DFT results

When Cu$_3$ScAl$_2$Se$_6$ (space group C2, monoclinic) is calculated with GAM, the electron effective mass is 0.86 m_e.

When Mg$_4$CdSnS$_6$ (space group P2/m, monoclinic) (lattice fixed to that of Mg$_4$CdZnS$_6$) is calculated with r2SCAN meta-GGA, the electron effective mass is 0.33 m_e.

We ran HSE06 hybrid DFT on red lead (space group Pbam, orthorhombic) (-0.5% [100] uniaxial strain) and found that its electron effective mass is 0.47 m_e.

When silicon tetrachloride (space group I-43m, cubic) (at p = 1.5 GPa) is calculated with PBEsol+D3(BJ), the electron effective mass is 3.46 m_e.

We ran DFT (PBEsol) on K$_2$Pt$_4$SeS$_5$ (space group Cm, monoclinic) (lattice fixed to that of Rb$_2$Pt$_4$SeS$_5$) and found that its electron effective mass is 0.45 m_e.

We ran DFT (PBEsol) on Ba3SrGe2O8 (space group Amm2) (+4.5% shear strain between [100] and [010]) and found that its electron effective mass is 0.42 m_e.

When Li$_2$GeSe$_3$ (space group Imm2, orthorhombic) is calculated with EV93, the electron effective mass is 0.40 m_e.

We ran WC on calcium hexafluorotitanate (space group Fm-3m, cubic) (remark: doubtful) and found that its electron effective mass is 4.29 m_e.

We ran HSEsol on C$_{18}$H$_{12}$N$_2$O$_2$ (space group C2, monoclinic) and found that its electron effective mass is 3.35 m_e.

When C$_{12}$H$_8$O$_2$S (space group C2/c, monoclinic) (at p = 0.5 GPa) is calculated with r²SCAN+D3(BJ), the electron effective mass is 3.36 m_e.

We ran rev-vdW-DF2 on tungsten thiotetrachloride (space group P-1, triclinic) (remark: doubtful) and found that its electron effective mass is 3.25 m_e.

When carbon diselenide (space group P4$_2$/mnm, tetragonal) is calculated with rVV10 (remark: doubtful), the electron effective mass is 0.82 m_e.

We ran r2SCAN meta-GGA on lead hafnate (space group P6$_3$/mmc, hexagonal) and found that its electron effective mass is 0.48 m_e.

We ran AM05 on K$_2$Li$_2$HfSe$_4$ (space group C2/m, monoclinic) (remark: doubtful) and found that its electron effective mass is 0.43 m_e.

We ran r²SCAN+D3(BJ) on TiSn$_2$S$_5$Se (space group Cm, monoclinic) and found that its electron effective mass is 1.08 m_e.

We ran PBEsol+D3 on BAsH$_5$Br (space group Cmc2$_1$, orthorhombic) and found that its electron effective mass is 0.95 m_e.

We ran DFT-LDA on SrTlO$_6$Br (space group P312, trigonal) and found that its electron effective mass is 0.48 m_e.

We ran r2SCAN meta-GGA on KTlAu$_2$I$_4$ (space group I222, orthorhombic) (biaxially strained by -2.4% in the (010) plane) (remark: doubtful) and found that its electron effective mass is 1.00 m_e.

When Li2ZnSiSe2Te2 (space group C2) is calculated with PBEsol+U (remark: doubtful), the electron effective mass is 0.28 m_e.

When Mg$_2$Zn$_3$Se$_2$O$_3$ (space group P1, triclinic) (lattice fixed to that of Mg$_2$Zn$_3$S$_2$O$_3$) is calculated with HSE06 hybrid DFT, the electron effective mass is 0.21 m_e.

We ran HLE17 on HgZn$_3$S$_2$Se$_2$ (space group Pmm2, orthorhombic) and found that its electron effective mass is 0.17 m_e.

When HgGa$_2$Te$_2$Se$_2$ (space group P1, triclinic) is calculated with HSE06 hybrid DFT, the electron effective mass is 0.13 m_e.

When ordered Ga$_{0.5}$Al$_{0.5}$P (space group P3m1, trigonal) is calculated with r²SCAN+SOC, the electron effective mass is 0.33 m_e.

We ran DFT (PBEsol) on Pb$_2$Mg$_2$SSe$_3$ (space group P4mm, tetragonal) (at p = 3 GPa) and found that its electron effective mass is 0.23 m_e.

When dolomite CaMgC$_2$O$_6$ (space group R-3, rhombohedral) is calculated with rVV10, the electron effective mass is 1.85 m_e.

We ran r²SCAN+rVV10 on ordered Sn$_{1.5}$Ge$_{1.5}$Cl$_8$ (space group P1, triclinic) (+3% [100] uniaxial strain) and found that its electron effective mass is 1.40 m_e.

When K$_2$LiGaF$_6$ (space group Fm-3m, cubic) (at p = 7.5 GPa) is calculated with HSE06 hybrid DFT, the electron effective mass is 0.66 m_e.

We ran vdW-DF2 on cadmium carbonate (space group R-3c, rhombohedral) (lattice fixed to that of ZnCO$_3$) and found that its electron effective mass is 0.65 m_e.

We ran r2SCAN meta-GGA on Na$_2$AlBSe$_4$ (space group I-4, tetragonal) and found that its electron effective mass is 0.24 m_e.

We ran r2SCAN meta-GGA on CF-type monocalcium aluminate (at p = 16 GPa) and found that its electron effective mass is 0.83 m_e.

We ran DFT (PBEsol) on TlMgSbBr$_6$ (space group P312, trigonal) (at p = 1 GPa) and found that its electron effective mass is 0.95 m_e.

When K$_4$Pt$_2$Te$_3$Se (space group Cm, monoclinic) is calculated with r2SCAN meta-GGA (remark: doubtful), the electron effective mass is 0.42 m_e.